interstitial H in amorphous InGaZnO4 of low density (4.75 g/cm³), mean over sites by DD-PBE0 + transition-state theory with r2SCAN prefactors (remark: a learned potential made the glass; not checked against measurements; leaves out hops that are too fast for the theory, which lowers the mean) => log10 of the intersite proton jump rate in Hz at 250 °C, lowest-barrier hop between O sites, charge state +1 5.8, log10 of the intersite proton jump rate in Hz at 400 °C, lowest-barrier hop between O sites, charge state +1 7.4
F on O's site in amorphous In-Ga oxide (In:Ga = 1:1), mean over sites by r2SCAN + transition-state theory (remark: a learned potential made the glass; not checked against measurements; a lower hop is often missed; one hop doesn't show how mobile it is) => log10 of the F jump frequency per second via the lowest-barrier path, q = +1, at 100 °C -3.6, log10 of the F jump frequency per second via the lowest-barrier path, q = +1, at 250 °C 1.1, log10 of the F jump frequency per second via the lowest-barrier path, q = +1, at 400 °C 3.7